Computed values

At the PBEsol level, ordered Sn0.25Ge0.75S (Pm) (-1% [100] uniaxial strain) shows a strain energy of 0.371 meV per atom and a uniaxial stress σ (positive in tension) of -0.548 GPa.